Simulation summary

Compound & Space group & Functional & Density [g/cm³] & Energy above competing phases [meV/atom] & Cohesive energy [eV/atom] \\
\hline
Ra₂TeSe & R3̄m, no. 166 & r2SCAN+rVV10 & 6.34 & 11 & 4.23 \\